Calculated properties

[PBEsol on HSE06 geometries] α-Al₂O₃, pair made of a Ca substitutional on Al and a Ca substitutional on Al, charge -1, spin 1/2, about C1 symmetry: summed spin population Σρ(Al) = 0.00 electrons, summed spin population Σρ(Ca) = 0.02 electrons, summed spin population Σρ(O) = 0.99 electrons